Computed values

Calculations on Tl5Nb2S4Br9 (space group Immm) with r2SCAN+rVV10 yield a bulk over shear modulus of 2.47, a longitudinal sound speed of 2.48 km/s, a transverse sound speed of 1.27 km/s, a mean sound speed of 1.42 km/s, a Debye temperature of 138 K and a minimum lattice thermal conductivity of 0.30 W/(m K).
With r2SCAN+U, we obtain for Cs2Cu3CoF10 (space group P-1, triclinic) a nearest neighbours (Cu–F) of 1.86 Å, a nearest neighbours (Co–F) of 2.01 Å and a nearest neighbours (Cs–F) of 2.88 Å.
With HSE06, we obtain for Gd5Y11O24 (space group P1, triclinic) a computed band gap of 5.43 eV.
With HSE06, we obtain for Mg2P2Se6 (space group R-3, rhombohedral) a computed least direct gap of 3.01 eV and a computed band gap with spin-orbit coupling of 3.00 eV.
With r2SCAN+U+rVV10, we obtain for RbCdVCl6 (space group C2) a hole mass (at 4° from a) of 8.0 m_e, a hole mass (along b) of 31 m_e and a hole mass (at 4° from the normal to the ab plane) of 36 m_e.
Calculations on PbHgCl4 (space group C2/c, monoclinic) with r2SCAN+rVV10 yield a mean Bader charge (Pb) of 1.38 e, a mean Bader charge (Hg) of 0.95 e and a mean Bader charge (Cl) of -0.58 e.
With r²SCAN, we obtain for Ta3NbW4 (space group Pmmm, orthorhombic) a shear modulus of 73.2 GPa, a Young's modulus of 200 GPa, a Poisson ratio of 0.37, a density of 16.9 g/cm³, a hydrostatic bulk modulus of 252 GPa and a universal anisotropy index of 0.18.
With r²SCAN, we obtain for YNiBi2 (space group P4/nmm, tetragonal) a reflectance (450 nm) of 48 %, a reflectance (550 nm) of 56 %, a reflectance (633 nm) of 48 % and a reflectance (650 nm) of 49 %.